With DFT (PBEsol), we obtain for monoclinic GeSi$_{5}$N$_{8}$ (Pm, #6) (+3% (001) biaxial strain, out-of-plane dimension fixed) an effective mass of electrons of 0.43 m_e.

With PBE+D3(BJ), we obtain for trigonal Sn$_{2}$SSe$_{3}$ (P$\bar{3}$m1, #164) (pressure: 1 GPa) an effective mass of electrons of 0.26 m_e.

Calculations on trigonal MgZnSSe (P3m1, #156) with rSCAN yield an effective mass of electrons of 0.21 m_e.

Calculations on monoclinic GeSiO$_{4}$ (Cc, #9) with revPBE yield an effective mass of electrons of 0.76 m_e.

With DFT (PBE), we obtain for monoclinic KLaPdO$_{3}$ (C2/m, #12) (+0.8% (010) biaxial strain) (remark: doubtful) an effective mass of electrons of 0.45 m_e.

With DFT (PBE), we obtain for tetragonal LaCuHf$_{2}$O$_{6}$ (P4/mmm, #123) an effective mass of electrons of 0.42 m_e.

With vdW-DF-cx, we obtain for 3C-SiC (F$\bar{4}$3m, #216) (+1% axial strain in the [110] direction) an effective mass of electrons of 0.30 m_e. Measurements on unstrained SiC (3C, F-43m) find an electron mass of 0.32 m_e (conductivity).

With GLLB-SC, we obtain for a free-standing 2D crystal of WMoSe$_{4}$ (biaxially strained in plane by +0.5%) an effective mass of electrons of 0.43 m_e.

With DFT (PBEsol), we obtain for tetragonal LaYGa$_{2}$O$_{6}$ (P4/mmm, #123) an effective mass of electrons of 0.54 m_e.

Calculations on orthorhombic GeTi$_{3}$O$_{8}$ (Pmmm, #47) with revPBE yield an effective mass of electrons of 0.63 m_e.

With DFT (PBEsol), we obtain for monoclinic InYAl$_{2}$N$_{4}$ (Pm, #6) an effective mass of electrons of 0.20 m_e.

With GFN1-xTB (tight binding), we obtain for tetragonal Ag$_{5}$FCl$_{4}$ (I4/mmm, #139) an effective mass of electrons of 1.02 m_e.